First-principles data

## tetragonal dysprosium chromate (DyCrO4) (I41/amd)
GGA-PBE results
remark: 4f moments left out
largest atomic moment: 0.74 μB
magnetisation: 0.14 T
size of the spin polarisation at Fermi level: 100 %
lead of parallel spins over the best other order: 14 meV per magnetic atom
observed: DyCrO4 (scheelite, I41/a): ordered moment 9.67 μB (for Dy, 1.2 K, neutron powder diffraction)

## cubic Fe6BeAs (Fm-3m)
r²SCAN results
largest atomic moment: 2.73 μB
magnetisation: 1.92 T
size of the spin polarisation at Fermi level: 18 %
lead of parallel spins over the best other order: 148 meV per magnetic atom